First-principles data

crystal, case, theory, carbon-13 contact hyperfine coupling [MHz], axial component b of the carbon-13 hyperfine tensor (A∥ = a + 2b) [MHz], Voronoi spin population of the atom [electrons], net s-electron spin within the atom's projector augmented-wave sphere [electrons], p-projected spin magnetization within the atom's PAW sphere [electrons]
4H-SiC, "boron–germanium complex (B_C–Ge_Si), 4H polytype, charge 0, spin 1/2, on the hexagonal site of Si and the quasi-cubic site of C, about C1 symmetry, nucleus: C with 4 Si at 1.89 Å, 6.2 Å from the atom with the most spin", DFT-HSE06, 6.04, 6.91, 0.059, 0.002, 0.038